Computed values

In3Ga3Al2P2As6 (C2)
functional: PET-OMat-S (machine-learned potential)
incompressibility: 59 GPa

Zr6Co4AgAu (I4/mmm)
functional: MACE-MPA-0 (machine-learned potential)
incompressibility: 121 GPa

Sc3RuAl3Sn2 (P-62m)
functional: SevenNet-l3i5 (machine-learned potential)
incompressibility: 87 GPa

Sc6Bi2SbSe3 (C2/m)
functional: r²SCAN
incompressibility: 74 GPa

Fe11Si (Cmmm)
functional: MACE-MPA-0 (machine-learned potential)
incompressibility: 198 GPa

SrBaCaNSb (Pmmm)
functional: GGA-PBEsol
incompressibility: 49 GPa

Pt2Pd2Sn (C2/m)
functional: GGA-PBEsol
incompressibility: 212 GPa

ordered Hf0.5Ti0.5NiSi (R3m)
functional: MACE-MPA-0 (machine-learned potential)
incompressibility: 152 GPa